DFT results

r2SCAN+rVV10 run on hydroxylated anatase TiO2(001), OH_t density = 4.7 nm⁻² (t = terminal), reaction O-H* + O-Ti(OH)3* → (O)2Ti(OH)2* + H2O (condensation; following O-H* + TiCl4 → O-TiCl3* + HCl and then O-TiCl3* + H2O → O-TiCl2(OH)* + HCl and then O-TiCl2(OH)* + H2O → O-TiCl(OH)2* + HCl and then O-TiCl(OH)2* + H2O → O-Ti(OH)3* + HCl; the grafted Ti is bonded to two O of the surface), surface supercell of 1.28 nm² finished: R(H-O) in the transition-state geometry, new bond = 1.14 angstrom, TS bond length of the O–H bond that is cleaved = 1.34 angstrom, TS bond length of the Ti–O bond that is cleaved = 1.99 angstrom, lower bound on the imaginary frequency of the transition state = 482 cm-1
r2SCAN+rVV10 run on (001)-oriented ferroelectric PbTiO3 film (P4mm) sandwiched between short-circuited ruthenium-terminated RuAl(001) electrodes, 16-cation-plane film, TiO2-terminated at the bottom and PbO-terminated at the top, RuAl (CsCl type) strained to the film in-plane lattice, sharp interfaces, single domain, polarization down, away from the top electrode (remark: not checked against measurements) finished: average out-of-plane polar cation–anion displacement in the bulk = 0.41 angstrom
r2SCAN with a full core hole run on a-InGaZnO4 (cooling rate 3 K/ps), O atom (neighbours In at 2.03 Å (which has 5 O), In at 2.13 Å (5 O), In at 2.20 Å (6 O); 2.76 Å from the defect) at an O vacancy (charge +2; the missing O was bonded to 1 In and 1 Ga; nearest metals In at 2.3 Å, Zn at 2.9 Å, Ga at 3.1 Å, In at 3.2 Å and In at 3.3 Å), broadening of 1 eV, energy axis shifted so the ZnO peak matches experiment (remark: such values missed their lab check; a learned potential made the glass; includes a lasting rearrangement of the glass) finished: O K-edge XANES onset energy at σ = 0.25 Mb = 530.17 eV, O K-edge XAS intensity-weighted average energy (IWAE, 528–548 eV) = 538.05 eV, O K-edge XANES peak energy (peak 1 of 5) = 530.6 eV, O K-edge absorption peak energy (2nd of 5 peaks) = 533.0 eV, energy of the 3rd of 5 peaks in the O K-edge XAS spectrum = 536.3 eV, O K-edge XANES peak energy (peak 4 of 5) = 538.9 eV
DD-PBE0 on HSE06 geometries run on α-quartz SiO2 (space group P3221), Os on Si's site, charge -1, spin 3/2, about C2 symmetry, nucleus: O with 1 Si at 1.60 Å and 1 Os at 1.94 Å, 1.94 Å from the atom with the most spin, mean of 2 alike finished: ¹⁷O Fermi contact term = -1.18 MHz, anisotropic ¹⁷O hyperfine coupling constant b (A∥ = a + 2b) = 4.27 MHz, local spin population from Voronoi analysis = 0.154 electrons
DFT-r2SCAN run on cubic Cu2O (cuprous oxide) (space group Pn-3m, cubic), H interstitial (H_i), charge +1, Cs symmetry, local vibrational mode: the 3rd highest of 6 found about its light atoms, a bend or wag of H across its bond to O (remark: the structure may be metastable in r2SCAN) finished: fraction of the mode's kinetic energy localized on the defect's H atom = 0.93, mode kinetic energy fraction on O at 0.98 Å from the defect's H = 0.07, tilt of the defect H atom's oscillation direction away from ⟨110⟩ = 4 °
PBE0-D4//rev-vdW-DF2 run on gaseous Cu2(C6H6F9O3P)4(O2CCF3)2 in the saturated vapor over solid Cu2(C6H6F9O3P)4(O2CCF3)2 (C6H6F9O3P has SMILES FC(F)(F)COP(OCC(F)(F)F)OCC(F)(F)F), molecular crystal, P21/c, Z = 2 (primitive cell), ordered model of the disordered structure (remark: the same calculation in rev-vdW-DF2 missed its lab check on differences between like compounds; melting and decomposition are ignored; this method overstates metal-organics' vapor pressures, on average over tenfold; a very soft mode may overstate the entropy and pressure) finished: vapour-phase mole fraction at the temperature where the vapour pressure reaches 1 Torr = 0.79
DFT-HSE06 run on 4H-SiC (space group P63mc), Ta on Si's site, 4H polytype, charge -1, spin 1, on the quasi-cubic site of Si, about C3v symmetry, nucleus: Si with 4 C at 1.83 to 1.90 Å, 3.14 Å from the atom with the most spin, mean of 6 alike finished: local spin population from Voronoi analysis = 0.023 electrons, s-projected spin magnetization within the atom's PAW sphere = 0.006 electrons, site-projected net spin of p character (PAW sphere) = 0.007 electrons, integrated d spin density inside the atomic PAW sphere = 0.001 electrons
RPBE//rev-vdW-DF2 run on reaction cyclo[CH(Si)CHCHCHCH]* → (Cp)* + Si* on Si/Ti-terminated Ti5Si3(0001) (remark: not checked against measurements; the program warned about an electronic state) finished: reaction energy E_rxn, non-interacting separate adsorbates = -1.15 eV
PBEsol on HSE06 geometries run on corundum (alumina), defect pair of a substitutional Zr impurity at the Al site and the H interstitial (Zr_Al–H_i), charge -2, spin 1, about C3 symmetry, nucleus: Zr with 1 H at 1.78 Å and 6 O at 2.15 to 2.26 Å, part of the defect and with the most spin (remark: hardly checked against measurements for such a metal; not a gapped ground state in this method; the orbital term is left out, and may be large; the isotropic part lacks core polarization) finished: b(⁹¹Zr) (axial hf coupling, A∥ = a + 2b) = 7.76 MHz
DFT-PBEsol run on GaN(10-10) with 1 ML NH2 atop surface Ga and 1 ML H atop surface N (one per site), band of the bend of NH bonded to three Ga (the higher in wavenumber of 2 such; one mode per cell) at the reacting site before the step N-H* + SiMe3(NMe2) → N-SiMe3* + HNMe2, simulation cell of 1.0 nm² (remark: not checked against measurements) finished: out-of-plane IR intensity per cell = 0.0 km/mol
HSE06 on HSE06+D3(BJ) geometries run on Al2O3 (amorphous) on MoS2 (monolayer), O atom (bonded to 2 Al at 1.72 to 1.74 Å with an angle of 119°; 3.1 Å from the defect's centre; 1.6 Å into the amorphous Al2O3 from the interface) at an O dangling bond (backed by two Al) (charge -1; 1.1 Å into the amorphous Al2O3 from the interface) in a stack (remark: one small model of the interface; includes a wider rearrangement of the stack) finished: IAO atomic charge of oxygen in the electronic ground state = -0.96 e
PBE0-D3(BJ)//ωB97X-D3(BJ) run on vapor-phase conversion of SiHI2CH3 and Al(CH3)3 into SiI2(CH3)2 and AlH(CH3)2 by exchange of ligands (remark: not checked against measurements) finished: H(TS) − H(separated reactants) at 298 K on the singlet (S = 0) surface = 63.2 kJ mol⁻¹
DFT-r2SCAN run on amorphous In-Ga oxide (In:Ga = 1:5), O atom (bonded to 3 Ga; 2.68 Å from the defect) at an O vacancy (charge +2; the missing O was bonded to 3 Ga; nearest metals Ga at 2.0 Å, Ga at 2.0 Å, Ga at 2.3 Å, Ga at 2.8 Å and Ga at 3.0 Å) (remark: such values missed their lab check; a learned potential made the glass) finished: ¹⁷O C_Q = 6.23 MHz, η (EFG) = 0.19
LAK on r2SCAN geometries run on Ga-Zn-O in the amorphous phase (Ga:Zn at. ratio 2:1), O atom (bonded to 3 Ga at 1.88 to 1.92 Å), melt-quench model no. 6, without defects (remark: such values missed their lab check; a learned potential made the glass) finished: ¹⁷O C_Q = 5.64 MHz
harmonic transition-state theory on rev-vdW-DF2 run on reaction Sc(Me-amd)2* → Sc(CH3NC(CH3)NCH2)(Me-amd)* + H* on Sc/Si-terminated ScSi(010) (axes c < a < b), Me-amd: N,N'-dimethylacetamidinate (remark: this method missed its lab check on barriers) finished: log10 kf(200 °C) in s⁻¹ = 4.0, log10 kf(300 °C) in s⁻¹ = 5.5, log10 kf(400 °C) in s⁻¹ = 6.6, log10 of the backward rate constant in site⁻¹ s⁻¹ at 300 °C and unit coverages = 4.8
DFT-r2SCAN run on C (space group Fd-3m), As on C's site next to a vacancy of C, net spin 2 μB at charge +1 and 1 μB at charge 0 (remark: such values missed their lab check) finished: Franck–Condon energy EFC in final charge state +1, from the ground-state geometry of initial charge state 0 = 0.05 eV, electron–phonon coupling strength (Huang–Rhys factor) in charge state +1, from the geometry of charge state 0 = 0.49, effective phonon energy at charge +1, +1/0 configuration coordinate = 109 meV, effective phonon energy at charge 0, +1/0 configuration coordinate = 107 meV
LAK on r2SCAN geometries run on In-Zn-O in the amorphous phase (In:Zn at. ratio 1:1), In atom (with a share of the trapped electrons; neighbours O at 2.12, 2.23, 2.36 and 2.39 Å; nearest metal Zn at 2.63 Å; 1.79 Å from the defect) at an O vacancy with one H 4.1 Å away (charge -1; as H on metal; the missing O was bonded to 2 In and 2 Zn; the metals nearest to the vacant site are Zn at 1.6 Å, In at 1.8 Å, In at 2.5 Å, In at 3.1 Å and Zn at 3.3 Å) (remark: such values missed their lab check, which had only other elements; a learned potential made the glass; metals trap two of the electrons, and in HSE06 such forms are almost never as stable as charge +1) finished: ¹¹⁵In nuclear quadrupole coupling constant (C_Q) = -329 MHz, η (EFG) = 0.53
HSE06 on r2SCAN+rVV10 geometries run on wurtzite ZnS containing 8.33 at.% magnesium relative to total cations, zero stress, single Zn44Mg4S48 SQS, homogeneous polarization switching via the nonpolar h-BN-like phase (remark: not checked against measurements) finished: ferroelectric switching energy barrier = 311.9 meV per formula unit
DFT-HSE06 run on β-Si3N4 (space group P63/m), C on Si's site next to Hf on Si's site, in its lowest form at each charge (remark: not checked against measurements) finished: lowest principal elastic dipole moment at charge 0 (positive sign: defect expands the lattice) = -2.1 eV, intermediate principal elastic dipole component, charge 0 (sign convention: positive = expansive) = 0.3 eV, maximum eigenvalue of the elastic dipole tensor Pij for q = 0 (positive = expansive) = 24.3 eV
HSE06 on r2SCAN geometries run on cubic InP (indium phosphide) (space group F-43m, cubic), Li_i at the P core of the perfect 60° dislocation, Burgers vector 1/2⟨110⟩, line along ⟨110⟩, glide plane (111), core structure: glide set, with a 5/7 ring and a single period, one defect per 16.7 Å of line (remark: not checked against measurements) finished: most stable charge state at the dislocation core with the Fermi level 63% of the way up the gap = 1 e, most stable charge state in the bulk with the Fermi level 63% of the way up the gap = 1 e
r2SCAN+rVV10 on rev-vdW-DF2 geometries run on bare hexagonal La2O3(0001), ordered monolayer of the thiol C10H5F17S (R-SH → RS* + H*, R = 1H,1H,2H,2H-perfluorodecyl, H* on a surface anion) (remark: this kind of calculation missed its lab check; at one density or more, includes a rearrangement of the surface) finished: surface coverage that minimizes the energy per molecule (out of 2.49, 2.99 and 3.74) = 3.74 molecules/nm²
ωB97M-V/SMD//B3LYP-D4 run on the aqueous cleavage of the Si-C bond of SiF3-CH2SiH3 (a cluster model of SiC or SiCO) by NH2O⁻, 3 further explicit waters, etchant at 1 mol/L, associative path (remark: this method missed its lab check) finished: relative electronic energy of the pre-reactive complex (separated reactants set to zero) = -21.5 kJ mol⁻¹, first-intermediate (adduct) electronic energy relative to the free reactants = -119.9 kJ mol⁻¹, second-transition-state electronic energy ΔE measured from the isolated reactants (Si–O bond making) = -87.9 kJ mol⁻¹, electronic energy ΔE of intermediate 2 (adduct) referenced to the free reactants = -99.4 kJ mol⁻¹, TS3 electronic energy relative to the sum of the isolated reactant energies (3-fold H transfer) = -46.1 kJ mol⁻¹, electronic energy of INT3 (adduct) relative to the separated reactants = -96.0 kJ mol⁻¹
optB88-vdW//rev-vdW-DF2 run on the reaction Ru(PhEt)(chd)* → Ru(cyclo[C(CHCH3)CHCHCHCHCH])(chd)* + H* on Ru(0001) precovered with 7.5 CO per nm², 1.59 nm² cell, PhEt: ethylbenzene, chd: 1,3-cyclohexadiene (remark: the same calculation in rev-vdW-DF2 missed its lab check on clean surfaces' barriers; the barrier may be too high, as the path starts above the reactants' lowest state; any barrier to entering the layer is left out) finished: ETS relative to the gas-phase reactant = -1.09 eV
rev-vdW-DF2//r2SCAN+rVV10 run on otherwise clean Si(001)-2×1, reaction Ge2H5* → GeH2* + GeH3* (decomposition of an adsorbed fragment; the group's GeH3 moves to a surface Si atom that is two bonds from its site, and its Ge atom bonds to a surface Si atom that is three or more bonds from its site) at the two atoms of one dimer (Si-Ge2H5 and Si-H), 2.36 nm² cell (remark: not checked against measurements; other bonds change too; the reference surface relaxed to a lower form; the surface rearranged as it relaxed) finished: ΔE_rxn = -0.19 eV
ωB97M-V//ωB97X-D3(BJ) run on reactant complex of the gas-phase abstraction Ti(CH3CH(CH3)O)4 + OH → Ti(CH3CH(CH3)O)3(CH3C(CH3)O) + H2O, spin multiplicity 2 (remark: not checked against measurements) finished: H_rel (298 K, separated reactants as zero) = -28.0 kJ mol⁻¹
r2SCAN+rVV10 run on Mn impurity at the coincidence-matched Rh(111)/bilayer-graphene heterointerface, one solute atom per 0.81 nm², matched at 13:16 surface cells, rotated by 13.9°, graphene strained by -1.6% and -1.6% (remark: the same calculation in r2SCAN missed its lab check; an idealized interface, with no sites tried inside the graphene; the host has moments that may be an artifact) finished: change in work of separation per solute atom (Rice-Wang model, solute left on the graphene surface, negative for embrittlement) = 4.21 eV, ΔW_sep (per unit area, solute on graphene fracture surface) = 0.84 J m⁻²
r2SCAN-D4/SMD//B3LYP-D4 run on two-HF pathway for Si–N cleavage of the silicon nitride model cluster SiH(OH)2-NHSiH3 in water, with 3 extra water molecules treated explicitly, 1 mol L⁻¹ preassembled etchant, via an associative pathway (remark: this method missed its lab check; the change with temperature is unreliable; ωB97M-V's Si-N barriers are far below those from measured etch rates) finished: base-10 logarithm of the per-bond Eyring rate in s⁻¹ at 80 °C and a pre-associated etchant concentration of 1 mol L⁻¹ = 5.0
r2SCAN molecular dynamics run on clean m-HfO2(-111), one impact of a neutral 25 eV Ar atom, polar angle 30° from the surface normal, flight line 1.97 Å from O 1.0 Å down from the top and 0.48 Å from Hf 1.5 Å down from the top, slab temperature 0 K, depth = distance below the highest host atom, negative if above (remark: one trajectory, not a mean) finished: rise in potential energy 37.4 fs into the simulation = 17.48 eV, rise in potential energy 41.6 fs into the simulation = 11.31 eV, rise in potential energy 59.2 fs into the simulation = 4.37 eV, rise in potential energy 67.3 fs into the simulation = 6.04 eV, rise in potential energy 75.4 fs into the simulation = 7.03 eV, rise in potential energy 91.6 fs into the simulation = 7.63 eV
RPBE//rev-vdW-DF2 run on bond scission of adsorbed CH3O that gives CH3* and O* on rhodium (100) (remark: not checked against measurements) finished: reaction energy E_rxn, non-interacting separate adsorbates = 0.01 eV
rev-vdW-DF2 run on H2_ad on the mixed Co–Si termination of CoSi(100) already covered by Si adatoms at an areal density of 13.7 nm⁻², A = 1.17 nm² finished: sum of net atomic Bader charges over the adsorbate = -0.01 e, work function change upon adsorption, ΔΦ = -0.01 eV, highest unscaled harmonic adsorbate frequency ω_max = 4265 cm-1
r2SCAN+rVV10 on r2SCAN geometries run on hexagonal AlN (aluminum nitride) (space group P6_3mc, hexagonal), decohesion at a (10-10) layer of carbon atoms substituting for nitrogen, hexagonal wurtzite, carbon sheet concentration 1.62 atoms per nm² or 1 for every 4 primitive 2D cells, uncharged cell, split between atomic planes spaced 1.79 Å, each surface exposing both Al and N (remark: not checked against measurements; may depend on the slab's thickness) finished: change in relaxed work of separation per C atom (bulk-to-surface segregation energy, negative if embrittling) = -0.82 eV, relative change in relaxed cleavage energy compared with the pristine crystal = -4.0 %, energy per unit cross-sectional area to cleave into two relaxed surfaces = 5.03 J m⁻²
HSE06 on r2SCAN geometries run on Ga-Zn-O in the amorphous phase (Ga:Zn at. ratio 5:1), O atom (bonded to 2 Ga and 1 Zn; 2.91 Å from the defect) at interstitial H (charge -1; as a hydroxyl; nearest metals Zn at 2.2 Å, Ga at 2.6 Å, Ga at 2.7 Å, Ga at 2.8 Å and Ga at 2.9 Å) (remark: such values missed their lab check; a learned potential made the glass; metals trap two of the electrons; includes a lasting rearrangement of the glass) finished: ¹⁷O C_Q = 5.51 MHz